Calculations on KAl3Ti2O9 (No. 147) with DFT (r2SCAN) yield a net magnetic moment of 0.00 μB per atom. With DFT (r2SCAN), we obtain for trimagnesium diarsenide (No. 155) a net magnetic moment of 0.00 μB per atom. Calculations on ordered NaTa0.5Nb0.5O3 (No. 146) with DFT (r2SCAN) yield a net magnetic moment of 0.00 μB per atom. Calculations on tetragonal barium dioxide with r2SCAN+rVV10 yield a net magnetic moment of 0.00 μB per atom. Calculations on alpha-ScO(OH) (Pnma) with DFT (r2SCAN) yield a net magnetic moment of 0.00 μB per atom. Calculations on ThZrN2 (No. 166) with DFT (r2SCAN) yield a net magnetic moment of 0.00 μB per atom. With r2SCAN+rVV10, we obtain for La4AsO4I (No. 65) a net magnetic moment of 0.00 μB per atom. With DFT (r2SCAN), we obtain for Pr2Ni3Ge5 (Ibam) (remark: 4f moments left out) a net magnetic moment of 0.00 μB per atom.